MgHg2ZnSe4 (space group Pmm2, #25)
functional: LAK
calculated band gap: 0.82 eV

LaGdV2O6 (space group P4/mmm, #123), at 4 GPa
functional: HSEsol
remark: not the ground state
calculated band gap: 0.00 eV